First-principles data

the reaction Si3H8* → SiH3SiHSiH3* + H* on Si-terminated MnP-type RhSi(011) (axes b < a < c) precovered with 4.4 PF3 per nm² (1.58 nm² cell) was studied in r2SCAN+rVV10//rev-vdW-DF2 (remark: the same calculation in rev-vdW-DF2 missed its lab check on clean surfaces' barriers), where its energy of the transition state relative to the gas-phase reactant equals -0.14 eV.

the reaction H2O* → OH* + H* on Ru(10-15) precovered with 2.4 Me-amd per nm² (1.69 nm² cell, Me-amd: N,N'-dimethylacetamidinate) was studied in rev-vdW-DF2 (remark: this method missed its lab check on clean surfaces' barriers; any barrier to entering the layer is left out), where its energy of the transition state relative to the gas-phase reactant equals 0.00 eV.

the reaction N2H4* → 2 NH2* on Rh(111) precovered with 1.9 (MeCp) per nm² (1.57 nm² cell) was studied in rev-vdW-DF2 (remark: this method missed its lab check on clean surfaces' barriers; any barrier to entering the layer is left out), where its energy of the transition state relative to the gas-phase reactant equals -0.77 eV.

the reaction Al(CH3)2Cl* → Al(CH3)Cl* + CH3* on Al/Sc-terminated Al3Sc(111) precovered with 3.0 (Cp) per nm² (2.03 nm² cell) was studied in r2SCAN+rVV10//rev-vdW-DF2 (remark: the same calculation in rev-vdW-DF2 missed its lab check on clean surfaces' barriers; the surface itself rearranges; may include a further rebuilding of the surface; any barrier to entering the layer is left out), where its energy of the transition state relative to the gas-phase reactant equals -0.09 eV.

Within rev-vdW-DF2, the reaction AlCpI2* → AlCpI* + I* on Al-terminated NiAl(100) (remark: this method missed its lab check) is found to have an energy of the transition state relative to the gas-phase reactant of -3.39 eV.

Within rev-vdW-DF2, the reaction AlH3(N(CH3)3)* → AlH2(N(CH3)3)* + H* on Al/Ir-terminated IrAl(110) precovered with 3.9 Al per nm² (1.02 nm² cell) (remark: this method missed its lab check on clean surfaces' barriers; the barrier may be far too high, as the path may not begin at the reactant's lowest pose; the saddle has no imaginary mode on a rigid slab; an earlier saddle may be higher) is found to have an energy of the transition state relative to the gas-phase reactant of -1.66 eV and an energy of the transition state less that on the clean surface, both relative to the gas of 1.84 eV.

the reaction Ir(EtCp)(cod)* → Ir(cyclo[CCH2CH2CHCHCH2CH2CH])(EtCp)* + H* on Ir(211) precovered with 7.7 O per nm² (1.82 nm² cell, cod: 1,5-cyclooctadiene) was studied in optB88-vdW//rev-vdW-DF2 (remark: the same calculation in rev-vdW-DF2 missed its lab check on clean surfaces' barriers; the barrier may be too high, as the path starts above the reactants' lowest state; any barrier to entering the layer is left out), where its energy of the transition state relative to the gas-phase reactant equals -0.35 eV.

Within rev-vdW-DF2, HCHO* → HCO* + H* on Mo(110) precovered with 2.9 (CH3)3CN/nm² (1.75 nm² cell) (remark: this method missed its lab check on clean surfaces' barriers; any barrier to entering the layer is left out) is found to have an energy of the transition state relative to the gas-phase reactant of -1.80 eV.

the reaction SiH3N(CH3)2* → SiH2N(CH3)2* + H* on Si-terminated tetragonal WSi2(112) precovered with 8.0 Cl per nm² (1.24 nm² cell) was studied in rev-vdW-DF2 (remark: this method missed its lab check on clean surfaces' barriers; the layer has a lower arrangement that the search missed; the surface itself rearranges; may include a further rebuilding of the surface), where its energy of the transition state relative to the gas-phase reactant equals 1.09 eV.

Within optB88-vdW//rev-vdW-DF2, SiHCl3* → SiHCl2* + Cl* over Si-terminated CoSi2(111) in the presence of 3.4 acetylacetonate (acac) per nm² (1.49 nm² cell, acac: acetylacetonate) (remark: the same calculation in rev-vdW-DF2 missed its lab check on clean surfaces' barriers; the layer has a lower arrangement that the search missed; the barrier may be too high, as the path starts above the reactants' lowest state; counts from the reactant's rearranged layer; the top may be too high, as its layer is in a higher form than the reactant's; the barrier may be too low, as DFT didn't follow the whole path) is found to have an energy of the transition state relative to the gas-phase reactant of 1.33 eV.

the reaction NiCp(NO)* → Ni(Cp)* + NO* on Si-terminated NiSi2(111) precovered with 7.8 Cl per nm² (1.15 nm² cell) was studied in RPBE//rev-vdW-DF2 (remark: the surface itself rearranges; the layer rearranges into a higher form than its reference, and a lower one may exist; any barrier to entering the layer is left out; only an estimate, as no saddle converged), where its energy of the transition state relative to the gas-phase reactant equals 3.00 eV.

CoH(PF3)4* → CoH(PF3)3* + PF3* over CoSi(100) terminated by Co and Si, CH3 precoverage 5.1 nm⁻² (1.56 nm² cell) was studied in RPBE//rev-vdW-DF2 (remark: only an estimate, as no saddle converged), where its energy of the transition state relative to the gas-phase reactant equals 3.47 eV.

the splitting of surface-bound SiHCl3 into adsorbed SiCl3 and one hydrogen adatom on the silicon-terminated (110) face of Mo3Si precovered with 8.9 carbon atoms per square nanometer (1.35 nm² cell) was studied in rev-vdW-DF2 (remark: this method missed its lab check on clean surfaces' barriers; the surface itself rearranges; may include a further rebuilding of the surface; any barrier to entering the layer is left out), where its energy of the transition state relative to the gas-phase reactant equals 0.13 eV.

Within r2SCAN+rVV10//rev-vdW-DF2, Si2H6* → SiH3SiH2* + H* on the Si-terminated NbSi2(10-12) surface with 7.8 CH3/nm² preadsorbed (1.53 nm² cell) (remark: the same calculation in rev-vdW-DF2 missed its lab check on clean surfaces' barriers; the surface itself rearranges; the layer rearranges into a higher form than its reference, and a lower one may exist; may include a further rebuilding of the surface; any barrier to entering the layer is left out; only an estimate, as no saddle converged) is found to have an energy of the transition state relative to the gas-phase reactant of -0.20 eV.

Within r2SCAN+rVV10//rev-vdW-DF2, the reaction Ru(chd)(CO)3* → Ru(cyclo[CH2CHCHCHCHCH])(CO)3* + H* on Al-terminated RuAl(100) precovered with 22.3 Ru per nm² (1.61 nm² cell, chd: 1,3-cyclohexadiene) (remark: the same calculation in rev-vdW-DF2 missed its lab check on clean surfaces' barriers; may include the slab's own magnetism; the program warned about an electronic state; the layer rearranges into a higher form than its reference, and a lower one may exist; the search may have missed a lower arrangement of the layer; further bonds break past the saddle) is found to have an energy of the transition state relative to the gas-phase reactant of -5.15 eV.

Within r2SCAN+rVV10//rev-vdW-DF2, the dissociation of adsorbed Si3H8 into adsorbed SiH3SiH2SiH2 and H on Br-covered, Si-terminated tetragonal MoSi2(112) (6.5 Br nm⁻²) (1.24 nm² cell) (remark: the same calculation in rev-vdW-DF2 missed its lab check on clean surfaces' barriers; the layer has a lower arrangement that the search missed; the surface itself rearranges; the layer rearranges into a higher form than its reference, and a lower one may exist) is found to have an energy of the transition state relative to the gas-phase reactant of 0.61 eV.